| compound | case | method | remark | electric displacement field in the film's middle [μC/cm²] |
|---|---|---|---|---|
| (001)-oriented ferroelectric PbTiO3 film (P4mm) sandwiched between short-circuited cobalt-terminated CoAl(001) electrodes | PbO-terminated film of 17 cation planes, CoAl electrodes (CsCl structure) coherently strained to the film, sharp interfaces, monodomain | r2SCAN+rVV10 | not checked against measurements; sensitive to spin; carriers spilled into the film in r2SCAN+rVV10, so barriers and fields reflect a pinned band edge, not the interface | 81.6 |
| wurtzite-type AlN(0001) capacitor with Ti-terminated TiN(111) electrodes at zero bias | 10 cation layers thick, rock-salt TiN strained to match the film, abrupt interfaces, single domain | r2SCAN+rVV10 | not checked against measurements; sensitive to spin | 136.7 |
| P4mm PbZr0.5Ti0.5O3(001) slab between two RuO2-terminated SrRuO3(001) electrodes held at the same potential | 17 cation planes thick, ending in PbO, ordered alloy, cubic perovskite SrRuO3 strained to fit the film, abrupt single-domain model | r2SCAN+rVV10 | not checked against measurements; sensitive to spin | 74.4 |
| tetragonal KNbO3(001) thin film (space group P4mm) with silver (001) top and bottom electrodes shorted together | film: 16 cation layers, terminations: NbO2 (bottom) and KO (top), electrodes: fcc Ag strained to the film, model: abrupt single-domain, polarization: up, spontaneously reversed from down | r2SCAN+rVV10 | not checked against measurements; sensitive to the k-mesh; carriers spilled into the film in r2SCAN+rVV10, so barriers and fields reflect a pinned band edge, not the interface | 47.0 |
| a shorted capacitor of tetragonal (P4mm) PbZr0.5Ti0.5O3 (001) between SrO-ended SrNbO3(001) electrodes | 17 cation planes thick, ending in (Zr,Ti)O2, ordered alloy, cubic perovskite SrNbO3 strained to fit the film, abrupt single-domain model | r2SCAN+rVV10 | not checked against measurements; sensitive to the k-mesh; carriers spilled into the film in r2SCAN+rVV10, so barriers and fields reflect a pinned band edge, not the interface | 75.4 |
| P4mm BaTiO3(001) slab between two NiO2-terminated LaNiO3(001) electrodes held at the same potential | BaO-terminated film of 17 cation planes, cubic perovskite LaNiO3 electrodes coherently strained to the film, sharp interfaces, monodomain | r2SCAN+rVV10 | not checked against measurements; sensitive to spin; a band edge is near the Fermi level in r2SCAN+rVV10, so carriers may spill into the film | 21.9 |
| (001)-oriented ferroelectric BaTiO3 film (P4mm) sandwiched between short-circuited cobalt-terminated CoAl(001) electrodes | BaO-terminated film of 17 cation planes, CoAl electrodes (CsCl structure) coherently strained to the film, sharp interfaces, monodomain | r2SCAN+rVV10 | not checked against measurements; sensitive to spin; carriers spilled into the film in r2SCAN+rVV10, so barriers and fields reflect a pinned band edge, not the interface | 24.7 |
| a shorted capacitor of tetragonal (P4mm) KNbO3 (001) between SrO-ended SrMoO3(001) electrodes | 17 cation planes thick, ending in NbO2, cubic perovskite SrMoO3 strained to fit the film, abrupt single-domain model | r2SCAN+rVV10 | not checked against measurements; sensitive to the k-mesh; carriers spilled into the film in r2SCAN+rVV10, so barriers and fields reflect a pinned band edge, not the interface; rough, as the potential in the film isn't linear | 10.4 |
| (001)-oriented ferroelectric KNbO3 film (P4mm) sandwiched between short-circuited ruthenium-terminated RuAl(001) electrodes | KO-terminated film of 17 cation planes, RuAl electrodes (CsCl structure) coherently strained to the film, sharp interfaces, monodomain | r2SCAN+rVV10 | not checked against measurements; the electrode is strained by up to 5.8%; sensitive to the k-mesh; carriers spilled into the film in r2SCAN+rVV10, so barriers and fields reflect a pinned band edge, not the interface | 32.7 |
| short-circuited SrVO3(001)/Hf0.5Zr0.5O2(001)/SrVO3(001) capacitor with a polar Pca2_1 film and SrO-terminated electrodes | 8 cation planes thick, ordered alloy, cubic perovskite SrVO3 strained to fit the film, abrupt single-domain model, polarization counted from cubic fluorite | r2SCAN+rVV10 | not checked against measurements; the electrode is strained by up to 6.8%; sensitive to spin | 62.7 |
| tetragonal KNbO3(001) thin film (space group P4mm) with iridium (001) top and bottom electrodes shorted together | 17 cation planes thick, ending in NbO2, fcc Ir strained to fit the film, abrupt single-domain model | r2SCAN+rVV10 | not checked against measurements; sensitive to the k-mesh; carriers spilled into the film in r2SCAN+rVV10, so barriers and fields reflect a pinned band edge, not the interface | 24.6 |
| a shorted capacitor of tetragonal (P4mm) BaTiO3 (001) between Al(001) electrodes | 17 cation planes thick, ending in BaO, fcc Al strained to fit the film, abrupt single-domain model | r2SCAN+rVV10 | not checked against measurements; an electrode reconstructed; sensitive to spin; carriers spilled into the film in r2SCAN+rVV10, so barriers and fields reflect a pinned band edge, not the interface; rough, as the potential in the film isn't linear | 8.8 |